Calculations on Y₂Mn₂O₇ (Fd-3m, No. 227) with vdW-DF-cx yield a hole mass (harmonic mean over directions) of 1.939 m_e and a largest spin moment on one atom of 2.755 μB.

Calculations on Cd₃H₄O₅ (P-3m1, No. 164) with r2SCAN+D4 (remark: doubtful) yield a hole mass (harmonic mean over directions) of 1.075 m_e.

With DFT (PBE), we obtain for La₄Y₂O₉ (R3, No. 146) (biaxially strained by +0.5% in the (0001) plane) (remark: doubtful) a hole mass (harmonic mean over directions) of 2.618 m_e.

With SCAN, we obtain for NaLiTaNbO₆ (R3, No. 146) a hole mass (harmonic mean over directions) of 2.392 m_e.

Calculations on MgZn₃S₂Se₂ (P3m1, No. 156) (under uniaxial strain of +1% in the [1-100] direction) with DFT (PBEsol) yield a hole mass (harmonic mean over directions) of 0.416 m_e, an energy relative to the unstrained cell of 0.433 meV/atom and a uniaxial stress, positive in tension of 0.727 GPa.

Calculations on sarcopside-type Ni₃P₂O₈ (under uniaxial strain of +2% in the [010] direction) with DFT (PBEsol) (remark: doubtful) yield a hole mass (harmonic mean over directions) of 1.859 m_e, a largest spin moment on one atom of 1.615 μB and an energy relative to the unstrained cell of 2.161 meV/atom.

Calculations on an ultrathin sheet of Sn₂GeSe₆ with TPSS yield a hole mass (harmonic mean over directions) of 0.335 m_e.

Calculations on CuScCl4 (P2/m) (on the lattice of CuInCl4) with PBE+D3(BJ) (remark: doubtful) yield a hole mass (harmonic mean over directions) of 2.223 m_e.

With DFT (PBEsol), we obtain for Ag₂GaAlO₄ (C2/m, No. 12) (5 GPa) a hole mass (harmonic mean over directions) of 1.134 m_e.

Calculations on Sn₂GeSi₃N₈ (Pm, No. 6) (biaxially strained by +1% in the (001) plane) with DFT (PBEsol) yield a hole mass (harmonic mean over directions) of 1.464 m_e.

Calculations on TiSiO₄ (Pnc2, No. 30) (biaxially strained by -2% in the (001) plane) with r2SCAN meta-GGA yield a hole mass (harmonic mean over directions) of 1.721 m_e.

Calculations on La8N4O3Se3 (Pm) with DFT (PBEsol) yield a hole mass (harmonic mean over directions) of 1.201 m_e.